Calculated properties

At the DFT (r2SCAN) level, PbPtO4 (P2/m, no. 10) shows a shear modulus (Hill average) of 67.71 GPa, a Young's modulus (Hill average) of 177.6 GPa, a Poisson's ratio (Hill average) of 0.311, a longitudinal speed of sound in a polycrystal of 4.877 km/s and a transverse speed of sound in a polycrystal of 2.553 km/s.
According to DFT (PBEsol), CoSnCl6 (R-3, no. 148) has a shear modulus (Hill average) of 21.92 GPa, a Young's modulus (Hill average) of 53.17 GPa, an elastic constant C11 of 50.66 GPa, an elastic constant C12 of 9.79 GPa, an elastic constant C13 of 23.56 GPa and an elastic constant C33 of 74.85 GPa.
According to DFT (PBEsol), BaCa3Mg4Bi4H4 (I4mm, no. 107) has a shear modulus (Hill average) of 25.15 GPa, a Young's modulus (Hill average) of 61.83 GPa, an elastic constant C11 of 71.44 GPa, an elastic constant C12 of 27.45 GPa, an elastic constant C13 of 23.37 GPa and an elastic constant C33 of 54.88 GPa.
At the MACE-MPA-0 (machine-learned potential) level, La4Y4SnGe3C2 (Amm2) shows a shear modulus (Hill average) of 36.32 GPa, a Young's modulus (Hill average) of 90.16 GPa, a Poisson's ratio (Hill average) of 0.241, a longitudinal speed of sound in a polycrystal of 4.311 km/s, a transverse speed of sound in a polycrystal of 2.518 km/s and an elastic Debye temperature of 279.5 K.